Calculated properties

Compound & Space group & Functional & Remark & Formation energy [eV per atom] & experiment \\
\hline
molybdenum tin sulfide MoSn$_{3}$S$_{8}$ & Pm, #6 & rev-vdW-DF2 & - & -0.52 & - \\
GeInGa$_{3}$Te$_{7}$ & P3m1, #156 & r2SCAN+rVV10 & - & -0.22 & - \\
Ti3MoN2 & Imm2 & DFT (PBE) & - & -1.06 & - \\
Ge$_{7}$Si & Pmn2$_{1}$, #31 & DFT (r2SCAN) & - & 0.02 & - \\
ScAl2GaO6 & R3 & DFT (PBEsol) & - & -2.89 & - \\
tin magnesium sulfide SnMgS$_{2}$ & P4mm, #99 & rev-vdW-DF2 & - & -0.80 & - \\
GeSi$_{5}$N$_{8}$ & Pm, #6 & DFT (r2SCAN) & doubtful & -1.13 & - \\
ilmenite SnCdO$_{3}$ & - & SevenNet-0 (machine-learned potential) & - & -1.47 & - \\
zinc oxide ZnO & P6$_{3}$/mmc, #194 & SCAN & doubtful: it includes the strain energy of another functional's geometry & -1.36 & ZnO (zincite, P63mc): formation enthalpy -1.805 eV/atom (298 K) \\
intermetallic Co$_{2}$Ag$_{3}$Cu & P2/m, #10 & DFT (PBEsol) & - & 0.37 & - \\
intermetallic LiY$_{3}$Pd$_{2}$Ag$_{2}$ & R$\bar{3}$m, #166 & SevenNet-0 (machine-learned potential) & - & -0.31 & - \\
Ga$_{2}$TeS & Fmmm, #69 & DFT (r2SCAN) & - & -0.35 & - \\
ReSbBr & P$\bar{6}$m2, #187 & rVV10 & - & 0.48 & - \\
platinum germanide PtGe$_{2}$ & Pnnm, #58 & DFT (PBEsol) & - & -0.38 & - \\
gallium aluminum nitride GaAlN$_{2}$ & Pmn2$_{1}$, #31 & DFT (PBE) & - & -0.93 & - \\
beta1-AlCu$_{3}$ & Fm$\bar{3}$m, #225 & SevenNet-l3i5 (machine-learned potential) & - & -0.18 & AlCu3 (phase not stated): formation enthalpy -16.8 kcal/mol (298 K) \\